Calculated properties

According to PET-OMAD-S (machine-learned potential), a neutral Ge-on-Sn antisite defect (site 2 of 2) in Si2SnGe [Pmm2, no. 25] (supercell size: 24 atoms, reference: pure elements) has a ΔE_f of -0.2 eV.